First-principles data

Within DFT (r2SCAN), H trapped at a vacancy of Ti in TiTaN2 [I41/amd] (remark: not checked against measurements; the real crystal is probably full of vacancies, unlike this ideal one) is found to have a log10 of the vacancy-to-host-atom ratio at which half of the hydrogen is trapped at 100 °C of -13.9, a log10 of the vacancy-to-host-atom ratio at which half of the hydrogen is trapped at 400 °C of -7.9 and a log10 of the vacancy-to-host-atom ratio at which half of the hydrogen is trapped at 800 °C of -5.1.